DFT results

r2SCAN+SOC gives Sr3CaPt6Cu2 (R3m, No. 160) (remark: doubtful: it includes the strain energy of another functional's geometry) an energy of mixing from Ca2Pt3Cu and Sr2Pt3Cu in the R-3m structure of 4.886 meV/atom.